Within r²SCAN, selenium at the tellurium position in PdTeI in P4_2/mmc, tetragonal (1 out of 8) (remark: doubtful) is found to have a density of electronic states g(E) within roughly 0.4 eV on either side of the Fermi level of 0.427 states/eV per atom. A neutral copper-site vacancy (site 1 of 2) in copper aluminum telluride (Cu3AlTe4) in I-42m, tetragonal (32-atom host supercell) was studied in HSE, where its density of electronic states g(E) within roughly 0.4 eV on either side of the Fermi level equals 0.527 states/eV per atom. A neutral rhodium-on-zirconium antisite defect in intermetallic ZrMnRh2 in Fm-3m, cubic (32-atom host supercell) was studied in GGA-PBEsol, where its density of electronic states g(E) within roughly 0.4 eV on either side of the Fermi level equals 0.559 states/eV per atom, its electron spin polarization in an energy window around EF equals 3.60 %, its cell spin magnetic moment equals 36.87 μ_B and its largest atomic spin magnetic moment equals 3.884 μ_B. Germanium at the silicon position in platinum zinc silicide (Pt2ZnSi2) in C2/m, monoclinic (25% Ge doping) was studied in HISS, where its density of electronic states g(E) within roughly 0.4 eV on either side of the Fermi level equals 0.202 states/eV per atom. intermetallic Co3PdNi2 in P-6m2, hexagonal was studied in BEEF-vdW, where its density of electronic states g(E) within roughly 0.4 eV on either side of the Fermi level equals 1.160 states/eV per atom, its electron spin polarization in an energy window around EF equals -73.04 % and its largest atomic spin magnetic moment equals 1.782 μ_B. Within HSE, In15GeN12As4 in Fmm2, orthorhombic is found to have a density of electronic states g(E) within roughly 0.4 eV on either side of the Fermi level of 0.065 states/eV per atom. Gold at the titanium position (15-fold site) in titanium germanide (Ti5Ge3) in P6_3/mcm, hexagonal (1 out of 20) was studied in HSE03, where its density of electronic states g(E) within roughly 0.4 eV on either side of the Fermi level equals 0.495 states/eV per atom. Within optB88-vdW, intermetallic IrSn2 in Fm-3m, cubic is found to have a density of electronic states g(E) within roughly 0.4 eV on either side of the Fermi level of 0.455 states/eV per atom. intermetallic CoNi7 in Fm-3m, cubic was studied in GGA-PBEsol, where its density of electronic states g(E) within roughly 0.4 eV on either side of the Fermi level equals 1.412 states/eV per atom, its electron spin polarization in an energy window around EF equals -70.16 % and its largest atomic spin magnetic moment equals 1.742 μ_B. A neutral zinc-site vacancy in intermetallic CaZnSn in F-43m, cubic (24-atom host supercell) was studied in r2SCAN+SOC, where its density of electronic states g(E) within roughly 0.4 eV on either side of the Fermi level equals 0.250 states/eV per atom. Within HSEsol, intermetallic BaAu2GaAl in Cmme, orthorhombic is found to have a density of electronic states g(E) within roughly 0.4 eV on either side of the Fermi level of 0.466 states/eV per atom. A neutral nickel-site vacancy in intermetallic ScNi2Ga in Fm-3m, cubic (32-atom host supercell) was studied in r²SCAN, where its density of electronic states g(E) within roughly 0.4 eV on either side of the Fermi level equals 0.623 states/eV per atom. Within HSE, phosphorus at the selenium position in palladium selenide (Pd3Se2) in R3, rhombohedral (1 out of 14) is found to have a density of electronic states g(E) within roughly 0.4 eV on either side of the Fermi level of 0.311 states/eV per atom. Boron at the nitrogen position (next to 3 Nb and 3 Zr) in hafnium zirconium niobium nitride (HfZrNb2N4) in P-6m2, hexagonal (1 out of 16) was studied in BEEF-vdW, where its density of electronic states g(E) within roughly 0.4 eV on either side of the Fermi level equals 0.383 states/eV per atom. Within MS1, Nb substituting for Zr in Mg2ZrRh4Ge in P4/mmm (1 in 4) is found to have a density of electronic states g(E) within roughly 0.4 eV on either side of the Fermi level of 0.305 states/eV per atom. Within HSE, magnesium at the silver position in intermetallic TiAg2Al9 in P4/mmm, tetragonal (1 out of 8) is found to have a density of electronic states g(E) within roughly 0.4 eV on either side of the Fermi level of 0.332 states/eV per atom. hafnium tantalum telluride (Hf2TaTe6) in C2/m, monoclinic was studied in SCAN+rVV10, where its density of electronic states g(E) within roughly 0.4 eV on either side of the Fermi level equals 0.423 states/eV per atom. Within vdW-DF-cx, calcium tantalum iridium silicide (Ca2TaIr4Si3) in P-4m2, tetragonal is found to have a density of electronic states g(E) within roughly 0.4 eV on either side of the Fermi level of 0.515 states/eV per atom. Within SOGGA11, intermetallic Ba4AuGa in P4/mmm, tetragonal is found to have a density of electronic states g(E) within roughly 0.4 eV on either side of the Fermi level of 0.967 states/eV per atom. In4Al3GaN2As6 in Cm was studied in HSE, where its density of electronic states g(E) within roughly 0.4 eV on either side of the Fermi level equals 0.031 states/eV per atom. Gold at the platinum position (site 1 of 3) in intermetallic Pt5Al in Cmmm, orthorhombic (1 out of 30) was studied in r2SCAN+rVV10, where its density of electronic states g(E) within roughly 0.4 eV on either side of the Fermi level equals 0.670 states/eV per atom. Within HSE, hafnium at the zirconium position (13-fold site) in cobalt zirconium silicide (Co2Zr3Si4) in C2/m, monoclinic (1 out of 9) is found to have a density of electronic states g(E) within roughly 0.4 eV on either side of the Fermi level of 0.405 states/eV per atom. A neutral palladium-site vacancy (site 3 of 4) in intermetallic Hf2MnPd9 in P4/mmm, tetragonal (24-atom host supercell) was studied in GGA-PBEsol, where its density of electronic states g(E) within roughly 0.4 eV on either side of the Fermi level equals 0.458 states/eV per atom, its electron spin polarization in an energy window around EF equals 15.51 %, its cell spin magnetic moment equals 8.46 μ_B and its largest atomic spin magnetic moment equals 4.045 μ_B. Within r²SCAN, copper at the manganese position (site 1 of 2) in intermetallic Mn4CoNi15 in P4/mmm, tetragonal (12.5% Cu doping) is found to have a density of electronic states g(E) within roughly 0.4 eV on either side of the Fermi level of 0.729 states/eV per atom, an electron spin polarization in an energy window around EF of -50.87 %, a cell spin magnetic moment of 49.87 μ_B and a largest atomic spin magnetic moment of 3.656 μ_B.